formula; case; theory; remark; quadrupole coupling C_Q of ⁷¹Ga [MHz]; field-gradient asymmetry η
amorphous InGaZnO4; Ga atom (bonded to 4 O at 1.80 to 1.86 Å), undefected host, quenched structure no. 1; r2SCAN meta-GGA; "such values missed their lab check; a learned potential made the glass"; 12.3; 0.31